Calculated properties

HSE06-D3(BJ)//r²SCAN+rVV10 gives the etch step (*Ge)2(*GeH)Ge(OH) + HF(g) + HF(g) → (*Ge)2(*GeH)GeF + HF(g) + H2O(g) (HF replacing OH, with a second HF as the proton's relay) on Ge(100)-(2×1) fully covered by OH–Ge–Ge–H dimers, all oriented the same way within the row (at the Ge (initially O 1.80 Å, Ge 2.44/2.45/2.52 Å) where the 1.80 Å bond breaks, 1.28 nm² cell area) (remark: r2SCAN+rVV10 missed its lab check on barriers) a forward barrier from the adsorbed state of 0.71 eV, a relative TS energy (separated reactants = 0) of -0.83 eV, an E_a,rev (from adsorbed products) of 0.31 eV and an overall energy barrier (largest increase from any state to a subsequent one, including desorption) of 1.32 eV.
HSE06-D3(BJ)//r²SCAN+rVV10 predicts that the reaction O-Sb(NMe2)2* + H2S → O-Sb(NMe2)(SH)* + HNMe2 (co-reactant's ligand exchange; following O-H* + Sb(NMe2)3 → O-Sb(NMe2)2* + HNMe2; the grafted Sb is bonded to one O of the surface) on α-cristobalite SiO2(101) with 4.9 single silanols per nm² (1.63 nm² cell) (remark: r2SCAN+rVV10 missed its lab check on barriers) has an E_a (relative to the adsorbed state) of 0.40 eV, a saddle-point energy relative to the separated reactants of -0.09 eV, an E_a,rev (from adsorbed products) of 0.76 eV and an overall energy barrier including desorption (largest rise from any state to a later one) of 0.40 eV.
RPBE//r²SCAN+rVV10 predicts that the etch step (*N)Si(OH)3 + H2O(g) → *NH + Si(OH)4(g) (H2O breaking the last Si-N back bond, with a neighbouring group of the surface as the proton's relay; once the site has reacted with 2 H2O) on (0001)-oriented β-Si3N4 covered by OH and NH species at respective areal densities of 6.0 and 6.0 per nm² (1.50 nm² slab model) (remark: r2SCAN+rVV10 missed its lab check on barriers; the reference surface relaxed to a lower form; the surface is metastable, as it has a lower form) has a forward barrier from the adsorbed state of 1.80 eV, a relative TS energy (separated reactants = 0) of 1.62 eV and an E_a,rev (from adsorbed products) of 2.35 eV.
RPBE//r²SCAN+rVV10 predicts that the reaction NH3(g) → NH2* + H* (dissociative adsorption) at neighbouring atoms of two dimers in one row (bare Si and bare Si) on clean Si(001)-2×1 (2.36 nm² cell) (remark: r2SCAN+rVV10 missed its lab check on barriers; a state with two lone dangling bonds may have a lower, spin-polarized form) has an E_a (relative to the adsorbed state) of 0.89 eV, a saddle-point energy relative to the separated reactants of -0.20 eV and an E_a,rev of 1.18 eV.